formula; space group; theory; result
MgP4Te; Pmn21, no. 31; r2SCAN+rVV10 with independent particles and HSE06's gap; "variation of the optical absorption onset with polarisation 1.32 eV; independent-particle electronic dielectric constant 11.80; theoretical maximum solar cell efficiency for a film 500 nm thick 7.1 %; absorption coefficient at 589 nm 9.34 per μm"
GaAlSb2; P-4m2, no. 115; DFT-r2SCAN; r2SCAN-calculated ε_inf 12.37
H-type La2Si2O7; -; r2SCAN0; net magnetization 0.00 μ_B/atom
Y4GaN3; P63/mmc; DFT-r2SCAN; net magnetization 0.00 μ_B/atom